Computed values

GaAs(100)-(2×2), ending in As-S pairs, recoil ejection of As from the surface, kick along the outward normal to the As atom, which has 2 As-Ga and 1 As-S bonds to the surface and is outermost, 1.28 nm² cell at 0 K, one trajectory after a recoil of 6.679 eV / r²SCAN molecular dynamics / atomic-sphere magnetic moment of the As at t = 286.47 fs: 1.27 Bohr magnetons